{"compound": "F1 Sc1 Se1", "space_group": "P63mc, #186", "method": "HSE12", "remark": "doubtful", "hole mass (harmonic mean over directions) [m_e]": 2.737}
{"compound": "Cd5 S2 Se3 Sn1 Te1", "space_group": "Cm, #8", "system": "+3% [010]/[100] shear strain", "method": "DFT-r2SCAN", "density of states within about 0.4 eV of the Fermi level [states/eV per atom]": 0.061, "energy relative to the unstrained cell [meV/atom]": 2.065, "shear stress [GPa]": 0.907}
{"compound": "Cd1 Pb1 Se3 Zn1", "space_group": "P3m1, #156", "method": "GLLB-SC", "hole mass (harmonic mean over directions) [m_e]": 0.686}
{"compound": "Hf1 S4 Sn1", "space_group": "P-4m2, #115", "method": "PET-OMat-S (machine-learned potential)", "energy of formation [eV per atom]": -0.96}
{"compound": "Hf1 In1 Zr6", "space_group": "Amm2, #38", "method": "r2SCAN+SOC", "remark": "doubtful: it includes the strain energy of another functional's geometry", "energy of formation [eV per atom]": -0.12}
{"compound": "Co3 Fe1 Mn4", "space_group": "P4/mmm, #123", "method": "MEAM (force field)", "remark": "without LO-TO splitting", "top optical phonon [cm⁻¹]": 247}
{"compound": "In1 Lu5 Ru4", "space_group": "P4/mmm, #123", "system": "lattice fixed to that of Sc5Ru4In", "method": "DFT-PBEsol", "density of states within about 0.2 eV of the Fermi level [states/eV per atom]": 0.602, "shear modulus (Hill average) [GPa]": 68.43, "Young's modulus (Hill average) [GPa]": 182.4, "elastic constant C11 [GPa]": 282.1, "elastic constant C12 [GPa]": 140.8, "elastic constant C13 [GPa]": 143.5}
{"compound": "Ba3 Bi4 Sc2", "space_group": "C2/m, #12", "system": "under biaxial strain of +1.5% in the (100) plane", "method": "DFT-r2SCAN", "longest distance from Sc to its first shell of neighbours [Å]": 3.027, "strain normal to the (100) plane [%]": -1.153}
{"compound": "Si6H16O4P2", "space_group": "P-1", "method": "SevenNet-l3i5+D3(BJ) (machine-learned potential)", "volume [Å³ per atom]": 12.0}
{"compound": "I7 Nb3 Te1", "space_group": "P3m1, #156", "method": "r2SCAN+D3(BJ)", "lattice constant a [Å]": 7.667, "lattice constant c [Å]": 6.947, "density [g/cm³]": 6.079, "mean distance to the nearest neighbour [Å]": 2.808, "shortest distance from Nb to its first shell of neighbours [Å]": 2.707, "longest distance from Nb to its first shell of neighbours [Å]": 3.057}
{"compound": "Mo3 S1 Se7 V1", "space_group": "Pm, #6", "method": "r2SCAN+D3(BJ)", "energy of formation [eV per atom]": -0.79}
{"compound": "Ge7 Si2 Sn3", "space_group": "Cm, #8", "method": "DFT-r2SCAN", "lattice constant a [Å]": 15.43, "lattice constant b [Å]": 4.108, "lattice constant c [Å]": 9.882, "density [g/cm³]": 5.078, "mean distance to the nearest neighbour [Å]": 2.488, "β of the conventional cell [°]": 105.9}
{"compound": "Lu2HfN2S2", "space_group": "I4/mmm", "method": "rMS-RPBEl", "mean electron mass [electron masses]": 0.23}
{"compound": "As2 S2 Se1", "space_group": "R3m, #160", "system": "under biaxial strain of -0.5% in the (0001) plane", "experimental value": "unstrained As2 S2 Se1 (amorphous): optical gap 1.79 eV (298 K, photon energy where absorption coefficient is about 8 cm-1, optical transmission)", "method": "DD-RSH-CAM", "calculated band gap [eV]": 1.04}
{"compound": "Y2PdAg", "space_group": "Fm-3m", "system": "on the lattice of Sc2PdAg", "method": "DFT-r2SCAN", "bulk modulus [GPa]": 170}
{"compound": "Ge2 La1 Ta2", "space_group": "I4/mmm, #139", "system": "under biaxial strain of +1.5% in the (100) plane", "method": "DFT-r2SCAN", "density of states within about 0.2 eV of the Fermi level [states/eV per atom]": 0.304, "energy relative to the unstrained cell [meV/atom]": 3.882, "mean in-plane stress, positive in tension [GPa]": 1.954}